1. Ir3Mo5 (Amm2), (001) surface plane: r2SCAN surface energy γ 2.40 J/m²